MgZnCdHgSe4 (I-4) by MS-PBEl => cell volume per atom 27.2 A^3/atom